At the PET-MAD-S 1.6 (machine-learned potential) level, PbSnTe2 [P4/mmm] (-2.25% biaxial strain in the (001) plane, other dimensions held) shows an energy relative to the unstrained cell of 12.42 meV/atom and a mean in-plane stress, positive in tension of -2.812 GPa.

At the GGA-PBEsol level, monoclinic PdPtB [P2/m] shows a volume of 12.7 Å³/atom.

According to r²SCAN, Ga2AlP3 [Cm] (+2% biaxial strain in the (010) plane, other dimensions held) has a hole mass (harmonic mean over directions) of 0.315 m_e, an energy relative to the unstrained cell of 10.46 meV/atom and a mean in-plane stress, positive in tension of 4.066 GPa.

According to DD-RSH-CAM, tetragonal Rb2CaMgSb2 [P-4m2] has a theoretical smallest direct gap of 1.957 eV.